With r²SCAN, we obtain for a neutral Ga interstitial in BaGaP2O8 (P-3) (36-atom cell) a greatest distance moved by any host atom of 0.367 Å.